DFT results

At the LAK on r2SCAN geometries level, an O atom (bonded to 1 In and 3 Ga; 2.41 Å from the defect) at interstitial H (charge -1; as H on metal; nearest metals Ga at 1.6 Å, Ga at 1.6 Å, Ga at 2.5 Å, Ga at 3.1 Å and Ga at 3.3 Å) in amorphous InGaZnO_x (In/Ga/Zn molar ratio 1/4/1) (remark: such values missed their lab check; a learned potential made the glass; usually not the lowest form at this charge; includes a lasting rearrangement of the glass) shows a ¹⁷O NMR quadrupolar coupling parameter C_Q of -3.84 MHz.
At the HSE06 on r2SCAN geometries level, an O atom (bonded to 4 In at 2.11 to 2.49 Å) (the lower in coupling of 2 such) in In-Zn-O in the amorphous phase (In:Zn at. ratio 5:1) (defect-free, melt-quenched sample 5) (remark: such values missed their lab check; a learned potential made the glass; the sign means little, as η is near 1) shows a ¹⁷O NMR quadrupolar coupling parameter C_Q of -2.80 MHz.
At the LAK on r2SCAN geometries level, an O atom (bonded to 2 Ga and 1 Zn; 3.38 Å from the defect) at an O vacancy with one H 3.7 Å away (charge -1; as H on metal; the missing O was bonded to 1 Ga and 3 Zn; the metals nearest to the vacant site are Ga at 1.3 Å, Ga at 1.7 Å, Zn at 2.3 Å, Zn at 3.3 Å and Zn at 3.4 Å) in amorphous InGaZnO_x (In/Ga/Zn molar ratio 1/3/6) (remark: such values missed their lab check; a learned potential made the glass; metals trap two of the electrons, and in HSE06 such forms are almost never as stable as charge +1) shows a ¹⁷O NMR quadrupolar coupling parameter C_Q of 4.43 MHz.
At the DFT-r2SCAN level, an O atom (bonded to 2 In and 1 Ga at 1.86 to 2.09 Å) in amorphous InGaZnO_x (In/Ga/Zn molar ratio 1/2/1) (defect-free, melt-quenched sample 8) (remark: such values missed their lab check; a learned potential made the glass; the sign means little, as η is near 1) shows a ¹⁷O NMR quadrupolar coupling parameter C_Q of 4.79 MHz and an asymmetry η_Q of the quadrupole coupling tensor of 0.97.
At the HSE06 on r2SCAN geometries level, an O atom (bonded to 2 In and 1 Zn; to 2 In and 2 Zn without the defect; 2.88 Å from the defect) at an O vacancy with one H 2.9 Å away (charge -1; as H on metal; the missing O was bonded to 1 In and 3 Zn; the metals nearest to the vacant site are Zn at 1.5 Å, Zn at 1.6 Å, Zn at 1.9 Å, In at 2.7 Å and In at 2.9 Å) in In-Zn-O in the amorphous phase (In:Zn at. ratio 1:2) (remark: such values missed their lab check; a learned potential made the glass; metals trap two of the electrons, and in HSE06 such forms are almost never as stable as charge +1) shows a ¹⁷O NMR quadrupolar coupling parameter C_Q of 4.08 MHz.
At the HSE06 on r2SCAN geometries level, an O atom (bonded to 3 Ga; 2.83 Å from the defect) at interstitial H (charge -1; as H on metal; nearest metals Ga at 1.5 Å, In at 2.3 Å, Ga at 2.3 Å, Ga at 3.5 Å and Ga at 3.5 Å) in In-Ga-O in the amorphous phase (In:Ga at. ratio 1:5) (remark: such values missed their lab check; a learned potential made the glass; usually not the lowest form at this charge; includes a lasting rearrangement of the glass) shows a ¹⁷O NMR quadrupolar coupling parameter C_Q of 5.32 MHz.
At the DFT-r2SCAN level, an O atom (bonded to 1 In, 1 Ga and 2 Zn; to 1 In and 3 Zn without the defect; 2.79 Å from the defect) at interstitial H (charge +1; as a hydroxyl; nearest metals Ga at 2.3 Å, In at 2.7 Å, In at 2.7 Å, In at 2.9 Å and In at 2.9 Å) in amorphous In-Ga-Zn oxide (In:Ga:Zn = 3:1:2) (remark: such values missed their lab check; a learned potential made the glass; includes a lasting rearrangement of the glass; the sign means little, as η is near 1) shows a ¹⁷O NMR quadrupolar coupling parameter C_Q of -3.09 MHz and an asymmetry η_Q of the quadrupole coupling tensor of 0.95.
At the HSE06 on r2SCAN geometries level, an O atom (bonded to 3 In and 1 Ga; 3.61 Å from the defect) at an O vacancy (charge 0; the missing O was bonded to 3 In and 1 Ga; nearest metals In at 1.7 Å, In at 2.0 Å, Ga at 2.4 Å, In at 2.7 Å and In at 3.6 Å) in In-Ga-O in the amorphous phase (In:Ga at. ratio 3:1) (remark: such values missed their lab check; a learned potential made the glass) shows a ¹⁷O NMR quadrupolar coupling parameter C_Q of -2.98 MHz.
According to HSE06 on r2SCAN geometries, an O atom (bonded to 2 In and 1 Ga; 2.86 Å from the defect) at interstitial H (charge +1; as a hydroxyl; nearest metals In at 2.4 Å, In at 2.6 Å, In at 2.7 Å, Ga at 2.8 Å and Ga at 2.8 Å) in amorphous InGaZnO_x (In/Ga/Zn molar ratio 4/1/1) (remark: such values missed their lab check; a learned potential made the glass; includes a lasting rearrangement of the glass) has a ¹⁷O NMR quadrupolar coupling parameter C_Q of 4.40 MHz.
At the HSE06 on r2SCAN geometries level, an O atom (bonded to 1 In and 2 Ga at 1.83 to 2.15 Å) in amorphous In-Ga oxide (In:Ga = 1:2) (defect-free, quenched sample 3) (remark: such values missed their lab check; a learned potential made the glass) shows a ¹⁷O NMR quadrupolar coupling parameter C_Q of 6.17 MHz.
According to LAK on r2SCAN geometries, an O atom (bonded to 2 Ga and 1 Zn; 2.84 Å from the defect) at an O vacancy with two H 3.4 and 5.8 Å away (charge +2; as one H on metal and a hydroxyl; the missing O was bonded to 2 Ga and 1 Zn; the metals nearest to the vacant site are Ga at 1.7 Å, Ga at 2.0 Å, Zn at 2.2 Å, Ga at 3.3 Å and Zn at 3.4 Å) in Ga-Zn-O in the amorphous phase (Ga:Zn at. ratio 2:1) (remark: such values missed their lab check; a learned potential made the glass; includes a lasting rearrangement of the glass) has a ¹⁷O NMR quadrupolar coupling parameter C_Q of 5.58 MHz.
At the DFT-r2SCAN level, an O atom (bonded to 1 Ga and 3 Zn; 3.26 Å from the defect) at interstitial H (charge -1; as H on metal; nearest metals Zn at 1.7 Å, Zn at 1.7 Å, Ga at 2.6 Å, Ga at 3.0 Å and Zn at 3.4 Å) in Ga-Zn-O in the amorphous phase (Ga:Zn at. ratio 1:1) (remark: such values missed their lab check; a learned potential made the glass; the structure isn't a minimum in HSE06; usually not the lowest form at this charge; the sign means little, as η is near 1) shows a ¹⁷O NMR quadrupolar coupling parameter C_Q of 3.03 MHz and an asymmetry η_Q of the quadrupole coupling tensor of 0.91.